Calculated properties

(0001)-oriented wurtzite Al0.67Sc0.33N between shorted (110)-oriented molybdenum electrodes, 8 cation planes thick, ordered alloy with zigzag chains of the rarer cation, bcc Mo strained to fit the film, abrupt single-domain model, with Pt in place of the metal of the electrode's first plane at its top interface, polarized toward the top interface | LDA on r²SCAN+rVV10 geometries (remark: not checked against measurements; an electrode reconstructed) | through-thickness electric field in the film (positive along P, negative against it): 3.0 MV/cm
W/o-HfO2/W stack in short circuit ((001)-oriented Pca2_1 film, (110)-oriented metal), 8 cation planes thick, bcc W strained to fit the film, abrupt single-domain model, polarization counted from cubic fluorite, with 1/2 O removed for each outermost cation at its top interface, polarized away from the top interface | TASK on r²SCAN+rVV10 geometries (remark: not checked against measurements) | through-thickness electric field in the film (positive along P, negative against it): 3.4 MV/cm
Mo/o-Hf0.5Zr0.5O2/Mo stack in short circuit ((001)-oriented Pca2_1 film, (110)-oriented metal), 8 cation planes thick, ordered alloy, bcc Mo strained to fit the film, abrupt single-domain model, polarization counted from cubic fluorite, with V in place of all the outermost cations and 1/2 O added for each outermost cation at its top interface, polarized toward the top interface | LDA on r²SCAN+rVV10 geometries (remark: not checked against measurements; sensitive to spin) | through-thickness electric field in the film (positive along P, negative against it): 3.5 MV/cm
wurtzite-phase Zn0.67Mg0.33O (0001) layer between two grounded C-terminated TaC (111) contacts, 8 cation layers thick, ordered alloy with minority cations in zigzag chains, rock-salt TaC strained to match the film, abrupt interfaces, single domain | PBEsol on r²SCAN+rVV10 geometries (remark: not checked against measurements; a band edge is near the Fermi level in r2SCAN+rVV10, so carriers may spill into the film) | through-thickness electric field in the film (positive along P, negative against it): 9.3 MV/cm
a shorted capacitor of wurtzite AlN (0001) between Ni(001) electrodes, 8 cation planes thick, fcc Ni strained to fit the film, abrupt single-domain model | r²SCAN+rVV10 (remark: not checked against measurements; the electrode is strained by up to 5.8%) | through-thickness electric field in the film (positive along P, negative against it): 0.6 MV/cm
shorted Pt(111)/w-Al0.67Sc0.33N(0001)/Pd(111) stack, listed bottom/film/top, 8 cation planes thick, ordered alloy with zigzag chains of the rarer cation, fcc Pt and fcc Pd strained to fit the film, abrupt single-domain model, polarized toward the top interface | PBEsol on r²SCAN+rVV10 geometries (remark: not checked against measurements) | through-thickness electric field in the film (positive along P, negative against it): 0.0 MV/cm
T-phase (P4mm) PbTiO3 (001) layer between two grounded Fe (001) contacts, thickness 17 cation planes, terminated by PbO, body-centered cubic iron strained to match the ferroelectric, abrupt junctions, single-domain state | RPBE on r²SCAN+rVV10 geometries (remark: not checked against measurements; carriers spilled into the film in r2SCAN+rVV10, so barriers and fields reflect a pinned band edge, not the interface) | through-thickness electric field in the film (positive along P, negative against it): -2.0 MV/cm
wurtzite-phase Ga0.67Sc0.33N (0001) layer between two grounded Al-terminated RuAl (001) contacts, 8-cation-layer monodomain film, minority cations ordered in zigzag chains, sharp interfaces, CsCl-structure RuAl electrodes strained to the film lattice | PBEsol on r²SCAN+rVV10 geometries (remark: not checked against measurements) | through-thickness electric field in the film (positive along P, negative against it): -1.1 MV/cm
W/o-Hf0.5Zr0.5O2/W stack in short circuit ((001)-oriented Pca2_1 film, (110)-oriented metal), 8 cation planes thick, ordered alloy, bcc W strained to fit the film, single domain, polarization counted from cubic fluorite, with Si in place of all the outermost cations at its top interface, polarized away from the top interface | TASK on r²SCAN+rVV10 geometries (remark: not checked against measurements; an interface reacted) | through-thickness electric field in the film (positive along P, negative against it): 1.2 MV/cm
a shorted capacitor of wurtzite Al0.86B0.14N (0001) between N-ended VN(111) electrodes, 8 cation planes thick, ordered alloy with zigzag chains of the rarer cation, rock-salt VN strained to fit the film, single domain | LDA on r²SCAN+rVV10 geometries (remark: not checked against measurements; an electrode reconstructed; an interface reacted; sensitive to spin) | through-thickness electric field in the film (positive along P, negative against it): -1.1 MV/cm
Re/o-Hf0.5Zr0.5O2/Re stack in short circuit ((111)-oriented Pca2_1 film, (0001)-oriented metal), film thickness 6 cation planes, ordered cation arrangement, misfit strain taken up by hcp Re, sharp interfaces, no domain walls, P measured from cubic fluorite | TASK on r²SCAN+rVV10 geometries (remark: not checked against measurements) | through-thickness electric field in the film (positive along P, negative against it): 1.0 MV/cm
a shorted capacitor of polar (Pca21) ZrO2 (001) between Mo(110) electrodes, 8 cation planes thick, bcc Mo strained to fit the film, abrupt single-domain model, polarization counted from cubic fluorite, with 1/2 N added for each outermost cation at its top interface, polarized away from the top interface | RPBE on r²SCAN+rVV10 geometries (remark: not checked against measurements) | through-thickness electric field in the film (positive along P, negative against it): -0.3 MV/cm
T-phase (P4mm) BaTiO3 (001) layer between two grounded Al (001) contacts, 16 cation planes thick, ending in TiO2 below and BaO above, fcc Al strained to fit the film, started as one domain, polarized away from the top interface | r²SCAN+rVV10 (remark: not checked against measurements; an electrode reconstructed; carriers spilled into the film in r2SCAN+rVV10, so barriers and fields reflect a pinned band edge, not the interface) | through-thickness electric field in the film (positive along P, negative against it): 1.0 MV/cm
MFM capacitor at V = 0 (film: Pca21 ZrO2 (001), both electrodes: TiB2 (0001) with Ti termination), monodomain ferroelectric 8 cation layers thick, AlB2-phase TiB2 strained to be commensurate with it, sharp interfaces, zero of polarization at cubic fluorite | RPBE on r²SCAN+rVV10 geometries (remark: not checked against measurements; the film became distorted at an interface) | through-thickness electric field in the film (positive along P, negative against it): -2.0 MV/cm
MFM capacitor at V = 0 (film: Pca21 Hf0.5Zr0.5O2 (001), both electrodes: TaN (111) with Ta termination), thickness: 10 cation planes, alloy: ordered, electrodes: TaN (B1) strained to the film, model: abrupt single-domain, P reference: cubic fluorite | RPBE on r²SCAN+rVV10 geometries (remark: not checked against measurements; an electrode reconstructed) | through-thickness electric field in the film (positive along P, negative against it): 3.3 MV/cm
ferroelectric orthorhombic (Pca2_1) Hf0.5Zr0.5O2(111) sandwiched between short-circuited Rh(111) electrodes, 6 cation planes thick, ordered alloy, fcc Rh strained to fit the film, abrupt single-domain model, polarization counted from cubic fluorite, with 1/2 O added and 1/2 H added for each outermost cation at its top interface, polarized away from the top interface | RPBE on r²SCAN+rVV10 geometries (remark: not checked against measurements) | through-thickness electric field in the film (positive along P, negative against it): -0.4 MV/cm